Pt2HfAl (No. 194) by r2SCAN → D_calc 14.61 g/cm^3, energy relative to the most stable decomposition products -67 meV/atom, cohesive energy 6.56 eV/atom, electronic DOS g(EF) 0.42 per eV per atom